Computed values

With rVV10, we obtain for rock-salt europium sulphide (space group Fm3̄m) a net moment of 3.47 μB/atom. Measurements on EuS (Fm-3m) find a saturation moment per atom of 3.44 μB (NaCl type, 0 K).

Calculations on Ni₂Mo₃O₈ (space group P6₃mc) with vdW-DF2 yield a net moment of 0.31 μB/atom.